Calculated properties

DFT (PBEsol) run on α-cristobalite SiO₂(101) surface with 4.9 single silanol groups per nm², band of the wag of CH2 bonded to C and N (mixed with the umbrella of CH3 bonded to C; the lower in wavenumber of 2 such; one mode per cell) at the reacting site after the step O-H* + SiMe3(NEt2) → O-SiMe2(NEt2)* + CH4, 1.6 nm² per periodic cell (remark: such values missed their lab check in r2SCAN+rVV10; the product may have lower forms) finished: ω_harm = 1313 cm⁻¹
DFT (PBEsol) run on Si(111), with one H on each top Si atom, band of the rock of CH3 bonded to Si (mixed with the antisymmetric Si-C stretch of CH3 bonded to Si; the lower in wavenumber of 2 such; 2 modes per cell) at the reacting site after the step Si-H* + SiMe3(NMe2) → Si-SiMe3* + HNMe2, 1.2 nm² cell (remark: the product may have lower forms) finished: intensity-weighted average harmonic wavenumber = 725 cm⁻¹
r²SCAN+rVV10 run on hydroxylated (1̄11) surface of monoclinic HfO₂ with 2.3 terminal OH/nm² and 2.3 bridging OH/nm², gain peak (mostly the O-H stretch of OH bonded to Hf and Zr) in the infrared difference spectrum (after less before, reacting groups only, field normal to the surface, 20 cm-1 line width) of the step O-H* + ZrCl4 → O-ZrCl3* + HCl, 1.3 nm² per periodic cell (remark: such values missed their lab check in r2SCAN+rVV10; the product may have lower forms) finished: ω_harm = 3779 cm⁻¹
DFT (PBEsol) run on clean Mo(110), band of the symmetric C-H stretch of CH3 bonded to Si (one mode per cell) at the reacting site before the step F* + SiMe3* → SiMe3F (earlier: SiMe3F dissociates at its bond to F), 1.1 nm² per periodic cell (remark: such values missed their lab check in r2SCAN+rVV10) finished: ω_harm = 2934 cm⁻¹
DFT (PBEsol) run on β-Si3N4(0001) with 6.0 NH2 and 6.0 NH per nm², band of the antisymmetric deformation of CH3 bonded to C (mixed with the antisymmetric deformation of CH3 bonded to N; 3 modes per cell) at the reacting site before the step N-Hf(NH2)(NEtMe)2* + NH3 → N-Hf(NH2)2(NEtMe)* + HNEtMe (earlier: Hf(NEtMe)4 binds at N-H and loses NEtMe as HNEtMe, then NH3 replaces the grafted group's NEtMe with NH2, releasing HNEtMe), 1.5 nm² cell (remark: such values missed their lab check in r2SCAN+rVV10) finished: intensity-weighted average harmonic wavenumber = 1407 cm⁻¹